Computed values

PBE gives the HfTaC2 (110) surface in P4/mmm, tetragonal (4.5 Å slab) (remark: doubtful: it includes the strain energy of another functional's geometry) a surface energy of 1.81 J/m².
BLYP gives the Ta2TiC3 (010) surface in Immm, orthorhombic (8.9 Å slab) (remark: doubtful: it includes the strain energy of another functional's geometry) a surface energy of 1.06 J/m².
PBEsol+D3(BJ) predicts that the MgZnSSe (11-20) surface in P3m1, trigonal (4.1 Å slab) (remark: doubtful: it includes the strain energy of another functional's geometry) has a surface energy of 0.69 J/m².
PBE predicts that the GaAl2As3 (100) surface in I-4m2, tetragonal (4.0 Å slab) (remark: doubtful: it includes the strain energy of another functional's geometry) has a surface energy of 0.53 J/m².
PBEsol gives the Pb5SeTe4 (11-20) surface in R-3m, rhombohedral (9.0 Å slab) a surface energy of 0.33 J/m².
PBEsol predicts that the 2H-indium monoarsenide (10-10) surface (14.9 Å slab) has a surface energy of 0.48 J/m². In experiments on InAs (F-43m), the surface energy is 0.43 J/m² (single crystal, (110) face, indentation).
rSCAN gives the chromium disilicide (0001) surface in P6422, hexagonal (6.3 Å slab) (remark: doubtful: it includes the strain energy of another functional's geometry) a surface energy of 1.96 J/m².
LDA predicts that the bismuth oxytelluride (100) surface in I4/mmm, tetragonal (5.9 Å slab) has a surface energy of 0.89 J/m².
PBEsol gives the (100) surface of NbW in Cmmm (4.8 Å film) a surface energy of 3.54 J/m².
PET-OMat-S (machine-learned potential) gives the In3P2Sb (100) surface in I-4m2, tetragonal (6.5 Å slab) a surface energy of 0.48 J/m².
PBE gives the PbGe (110) surface in F-43m, cubic (9.1 Å slab) a surface energy of 0.48 J/m².
PBE+D3 predicts that the magnesium germanium nitride (11-20) surface in P3m1, trigonal (4.9 Å slab) (remark: doubtful: it includes the strain energy of another functional's geometry) has a surface energy of 1.55 J/m².
MACE-MPA-0 (machine-learned potential) predicts that the copper (111) surface in Fm-3m, cubic (4.2 Å slab) has a surface energy of 1.24 J/m². In the lab, Cu (Fm-3m) shows a mean surface energy of 1.72 J/m² (at melting point).
PBEsol gives the matlockite PbFCl (100) surface (10.2 Å slab) a surface energy of 0.35 J/m².
PBEsol predicts that the TiNbN2 (11-20) surface in P-6m2, hexagonal (8.7 Å slab) has a surface energy of 2.91 J/m².
PBEsol predicts that the (100) surface of Ga5As2Sb3 in Imm2 (8.4 Å film) has a surface energy of 0.58 J/m².
RPBE gives the m-hafnium(IV) oxide (010) surface (10.4 Å slab) (remark: doubtful: it includes the strain energy of another functional's geometry) a surface energy of 2.29 J/m².
PBE gives the NaCl-type lutetium(III) nitride (001) surface (9.4 Å slab) (remark: doubtful: it includes the strain energy of another functional's geometry) a surface energy of 1.15 J/m².
revPBE predicts that the (11-20) surface of CaFCl in P63/mmc (3.9 Å film) (remark: doubtful: it includes the strain energy of another functional's geometry) has a surface energy of 0.16 J/m².
PBE+D3(BJ) predicts that the alpha-calcium metal (110) surface (5.8 Å slab) (remark: doubtful: it includes the strain energy of another functional's geometry) has a surface energy of 0.66 J/m².
PBE+D4 predicts that the (110) surface of Li2AgAl in F-43m (6.6 Å film) (remark: doubtful: it includes the strain energy of another functional's geometry) has a surface energy of 1.07 J/m².
revPBE gives the Mg2CdO3 (010) surface in Immm, orthorhombic (9.0 Å slab) (remark: doubtful: it includes the strain energy of another functional's geometry) a surface energy of 0.58 J/m².
r²SCAN predicts that the NiRu (110) surface in P4/mmm, tetragonal (10.9 Å slab) has a surface energy of 2.84 J/m².
PET-MAD-S 1.6 (machine-learned potential) gives the (010) surface of WGeSi in Cmmm (8.1 Å film) a surface energy of 1.61 J/m².
PET-OMAD-S (machine-learned potential) gives the disilicon carbide (010) surface in C2221, orthorhombic (3.7 Å slab) a surface energy of 1.05 J/m².
PBEsol predicts that the beta-iron monoboride (001) surface in Pnma, orthorhombic (4.0 Å slab) has a surface energy of 3.18 J/m².
LDA predicts that the YSc2InN4 (100) surface in I4/mmm, tetragonal (7.0 Å slab) (remark: doubtful: it includes the strain energy of another functional's geometry) has a surface energy of 1.28 J/m².
PBE gives the Pb2TiSnO6 (010) surface in Amm2, orthorhombic (4.0 Å slab) a surface energy of 0.66 J/m².
PET-OMAD-S+D3(BJ) (machine-learned potential) predicts that the (001) face of niningerite (magnesium monosulfide) (7.8 Å slab) has a surface energy of 0.81 J/m².
PET-OMAD-S (machine-learned potential) predicts that the (11-20) surface of In2Al3P2As3 in R3m (4.0 Å film) has a surface energy of 0.61 J/m².
PET-MAD-S 1.6 (machine-learned potential) predicts that the ZrTi4N5 (100) surface in C2/m, monoclinic (13.1 Å slab) has a surface energy of 2.80 J/m².
r²SCAN predicts that the NiAs-type chromium(II) telluride (11-20) surface (4.0 Å slab) (remark: doubtful: it includes the strain energy of another functional's geometry) has a surface energy of 0.28 J/m².